Computed values

Task: estimate the PBEsol result for V5Ru4Co (P4/mmm) ((001) in-plane biaxial strain of -1.5%).
Answer: D(E) averaged from about 0.2 eV below to about 0.2 eV above EF 1.409 states/eV per atom, spin polarisation near the Fermi level 0.65 %, largest single-site spin moment (m_max) 1.168 Bohr magnetons, strain-induced change in total energy 5.902 meV per atom and mean in-plane normal stress in the tension-positive convention -3.683 GPa

Q: What does HSE06 give for K2CdGe (Cmcm) (on the lattice of K2CdSn)?
A: The calculated smallest direct gap is 0.753 eV.

Q: What does r2SCAN+rVV10 give for Co2Cu3 (R-3m)?
A: The magnetization M is 0.71 Bohr magnetons per atom.

Task: estimate the r2SCAN result for Cd2HgSe2Te (Cm).
Answer: calculated smallest direct gap 0.346 eV

Q: What does WC give for ZrRh4Ga3 (R-3m) (+2% biaxial strain in the (0001) plane, other dimensions held)?
A: The D(E) averaged from about 0.2 eV below to about 0.2 eV above EF is 0.622 states/eV per atom.

Q: What does rVV10 give for ordered TaMo0.5W0.5S4 (Pmm2)?
A: The cell volume per atom is 19.3 Å³/atom.

Q: What does r2SCAN give for Hf2Mo2TiO10 (R3m)?
A: The density is 8.289 g/cc, the avg. NN distance rNN is 2.117 Å, the lattice parameter a is 3.500 Å, the lattice parameter c is 42.86 Å and the ⟨d⟩ from the Mo site to its 8 NNs is 2.139 Å.

Task: estimate the HISS result for Co3CuAl4 (P3m1).
Answer: D(E) averaged from about 0.2 eV below to about 0.2 eV above EF 0.251 states/eV per atom, spin polarisation near the Fermi level 20.22 % and largest single-site spin moment (m_max) 2.122 Bohr magnetons

Task: estimate the r2SCAN result for GeS2 (I-42d) (+2% biaxial strain in the (100) plane) (remark: doubtful).
Answer: hole effective mass (harmonic mean over directions) 1.357 m₀

Task: estimate the PET-OMat-S (machine-learned potential) result for Ti3PtB4 (Pmmm).
Answer: lowest zone-center optical phonon frequency (negative if imaginary) 134.9 1/cm

Q: What does r2SCAN+D3(BJ) give for NbSn3SSe7 (P3m1)?
A: The B0 is 35 GPa.

Q: What does HSE06 give for Ni3Pd2Al (C2/m)?
A: The D(E) averaged from about 0.2 eV below to about 0.2 eV above EF is 0.535 states/eV per atom.